Simulation summary

PET-OMAD-S (machine-learned potential) run on Hf4CN2 (Cmme) finished: bulk modulus = 211 GPa
r2SCAN run on ordered MgIn0.5Ga1.5O4 (R-3m, No. 166), -0.8% biaxial strain in the (0001) plane finished: effective mass of electrons = 0.30 mₑ